* CoSi in P213, cubic, Ag_Si defect: PBEsol + defect scattering theory (remark: not checked against measurements; only the initial slope, as a whole at.% may add far less; may not be converged with the cell's size; it's magnetic in only some functionals) residual resistivity increase per at.% of defects, dilute limit 559 μΩ cm per at.%